DFT results

According to r2SCAN meta-GGA, Y2Pt2Zn15 in R-3m has a calculated band-gap energy of 0.00 eV.
At the HSE06 hybrid DFT level, C10H12ClCuNO4 in #2 shows a calculated band-gap energy of 4.15 eV.
At the r2SCAN meta-GGA level, VIrPtZn in #99 shows a calculated band-gap energy of 0.00 eV.
According to r2SCAN meta-GGA, Y7AgS5 in #63 has a calculated band-gap energy of 0.00 eV.
At the HSE06 hybrid DFT level, Gd2H2I3Cl in #156 shows a calculated band-gap energy of 4.00 eV.
At the HSE06 hybrid DFT level, Li2(SH)(SeH) in #6 shows a calculated band-gap energy of 4.15 eV.
At the HSE06 hybrid DFT level, KAgIBr6 in #1 shows a calculated band-gap energy of 1.03 eV.
At the r2SCAN meta-GGA level, TiTaCrRh in F-43m shows a calculated band-gap energy of 0.00 eV.
At the HSE06 hybrid DFT level, Cs2Rb3InCl6 in #12 shows a calculated band-gap energy of 4.39 eV.
According to HSE06 hybrid DFT, C14H14O4 in #4 has a calculated band-gap energy of 4.98 eV.
According to GW (G0W0 from r2SCAN), Sr3WN4 in Pmn21 has a calculated band-gap energy of 3.28 eV.
At the HSE06 hybrid DFT level, IrH2Cl6 in #15 shows a calculated band-gap energy of 1.39 eV.
At the HSE06 hybrid DFT level, NaPbMgCl6 in P-31c shows a calculated band-gap energy of 0.73 eV.
According to r2SCAN+rVV10, BaAg2OsCl8 in P-1 has a calculated band-gap energy of 0.42 eV.
According to r2SCAN meta-GGA, PaPu2ZrN4 in #10 has a calculated band-gap energy of 0.00 eV.
At the HSE06 hybrid DFT level, TiHSeBr in #160 shows a calculated band-gap energy of 1.79 eV.
At the HSE06 hybrid DFT level, MnIn4SnS8 in R3m shows a calculated band-gap energy of 0.00 eV.
At the HSE06 hybrid DFT level, Cs6OBr4 in #167 shows a calculated band-gap energy of 3.14 eV.
At the HSE06 hybrid DFT level, C11H9F3N2O3 in #2 shows a calculated band-gap energy of 3.60 eV.
At the r2SCAN+U level, GaAlV2O6 in #146 shows a calculated band-gap energy of 1.30 eV.
At the HSE06 hybrid DFT level, C9H11AlO2Se in #2 shows a calculated band-gap energy of 4.72 eV.
According to HSE06 hybrid DFT, Cs2SbCl7 in #225 has a calculated band-gap energy of 1.35 eV.
According to r2SCAN meta-GGA, ScNiRuAl in #216 has a calculated band-gap energy of 0.00 eV.
According to r2SCAN meta-GGA, SrVCoP2 in #119 has a calculated band-gap energy of 0.00 eV.
According to r2SCAN meta-GGA, BaNi3Sn2 in #194 has a calculated band-gap energy of 0.00 eV.
At the HSE06 hybrid DFT level, TlMnPuCl6 in #163 shows a calculated band-gap energy of 3.57 eV.
At the r2SCAN meta-GGA level, Na3UNp2N6 in #12 shows a calculated band-gap energy of 0.08 eV.
At the HSE06 hybrid DFT level, C30H39N3O7 in #1 shows a calculated band-gap energy of 5.40 eV.
According to r2SCAN meta-GGA, Zr3Cu2Zn7 in #166 has a calculated band-gap energy of 0.00 eV.
At the r2SCAN+rVV10 level, CuCoMnSe3 in #11 shows a calculated band-gap energy of 0.00 eV.
At the HSE06 hybrid DFT level, Cr3Fe3GeAs2 in P-62m shows a calculated band-gap energy of 0.00 eV.
At the r2SCAN meta-GGA level, Pd4CuInP in #123 shows a calculated band-gap energy of 0.00 eV.